Computed values

Compound  Symmetry  Theory  Result  expt.
Mg2Zn3Se5  R3m  r²SCAN  theoretical density 4.407 g/cm3; mean NN distance 2.480 Å; unit cell dimension a 4.078 Å; unit-cell parameter c 50.20 Å; mean Mg-site bond distance (CN = 4) 2.543 Å  -
CoNiCu8  P2/m  r²SCAN  theoretical density 9.204 g/cm3; mean NN distance 2.505 Å; unit cell dimension a 4.343 Å; cell parameter along the b axis 2.507 Å; unit-cell parameter c 10.47 Å; β (conventional cell) 97.88 deg  -
germanium diselenide (GeSe<sub>2</sub>)  P3<sub>1</sub>21  HSE  theoretical density 4.626 g/cm3; mean NN distance 2.376 Å; unit cell dimension a 6.215 Å; unit-cell parameter c 7.421 Å; mean Se-site bond distance (CN = 2) 2.381 Å  GeSe2 (layered, α-GeS2 type, P21/c): density 4.39 g/cm³
RhPt intermetallic  Pmmn  r²SCAN  theoretical density 17.05 g/cm3; mean NN distance 2.683 Å; unit cell dimension a 2.739 Å; cell parameter along the b axis 3.863 Å; unit-cell parameter c 5.485 Å; minimum pair distance r<sub>min</sub> around Rh sites 2.683 Å  -
Ti<sub>4</sub>RhAu<sub>7</sub> intermetallic  C2/m  r²SCAN  theoretical density 13.84 g/cm3; mean NN distance 2.804 Å; unit cell dimension a 8.283 Å; cell parameter along the b axis 7.934 Å; unit-cell parameter c 6.436 Å; β (conventional cell) 108.3 deg  -
Cd2ZnTe3  Cmc21  r²SCAN  theoretical density 5.654 g/cm3; mean NN distance 2.742 Å; unit cell dimension a 4.512 Å; cell parameter along the b axis 23.59 Å; unit-cell parameter c 7.426 Å; mean Te-site bond distance (CN = 4) 2.778 Å  -
Sr2BeAs2  Cmc21  r²SCAN  theoretical density 4.159 g/cm3; mean NN distance 2.603 Å; unit cell dimension a 4.111 Å; cell parameter along the b axis 17.41 Å; unit-cell parameter c 7.457 Å; mean first-shell distance at the As site 2.305 Å  -
Al<sub>4</sub>PAsSb<sub>2</sub>  P-4m2  r²SCAN  theoretical density 3.744 g/cm3; mean NN distance 2.507 Å; unit cell dimension a 4.153 Å; unit-cell parameter c 11.76 Å; mean Al-site bond distance (CN = 4) 2.547 Å  -
RuNi<sub>2</sub>Al<sub>3</sub> intermetallic  P4/mmm  r²SCAN  theoretical density 6.726 g/cm3; mean NN distance 2.510 Å; unit cell dimension a 2.968 Å; unit-cell parameter c 8.393 Å; mean Ni-site bond distance (CN = 14) 2.681 Å  -
ZnCdSSe  Pmc2<sub>1</sub>  r²SCAN  theoretical density 5.006 g/cm3; mean NN distance 2.418 Å; unit cell dimension a 4.072 Å; cell parameter along the b axis 7.093 Å; unit-cell parameter c 6.634 Å; mean Zn-site bond distance (CN = 4) 2.403 Å  -
HfNbSi4C6  Cm  r²SCAN  theoretical density 5.349 g/cm3; mean NN distance 1.927 Å; unit cell dimension a 5.550 Å; cell parameter along the b axis 9.796 Å; unit-cell parameter c 5.543 Å; β (conventional cell) 110.1 deg  -
barium peroxide (BaO<sub>2</sub>)  Immm  r²SCAN  theoretical density 5.121 g/cm3; mean NN distance 1.905 Å; unit cell dimension a 4.499 Å; cell parameter along the b axis 4.647 Å; unit-cell parameter c 5.253 Å; mean Ba-site bond distance (CN = 8) 2.739 Å  BaO2 (tetragonal, I4/mmm): density 5.43 g/cm³
Sr<sub>2</sub>AgCuSe<sub>4</sub> (strontium silver copper selenide)  C2/m  GGA-PBEsol  theoretical density 5.258 g/cm3; mean NN distance 2.573 Å; unit cell dimension a 8.311 Å; cell parameter along the b axis 11.57 Å; unit-cell parameter c 4.354 Å; β (conventional cell) 90.87 deg  -
Ag<sub>2</sub>CdPbTe<sub>4</sub> (silver cadmium lead telluride)  I-42m  r²SCAN  theoretical density 6.234 g/cm3; mean NN distance 2.801 Å; unit cell dimension a 6.540 Å; unit-cell parameter c 13.03 Å; mean Pb-site bond distance (CN = 4) 2.919 Å  -
LaYAuGe (lanthanum yttrium gold germanide)  Amm2  GGA-PBEsol  theoretical density 8.262 g/cm3; mean NN distance 2.927 Å; unit cell dimension a 4.347 Å; cell parameter along the b axis 4.151 Å; unit-cell parameter c 11.08 Å; mean Au-site bond distance (CN = 3) 2.883 Å  -
CaGaIn<sub>5</sub> intermetallic  P4/mmm  r²SCAN  theoretical density 6.306 g/cm3; mean NN distance 3.017 Å; unit cell dimension a 4.812 Å; unit-cell parameter c 7.777 Å; mean Ga-site bond distance (CN = 8) 2.901 Å  -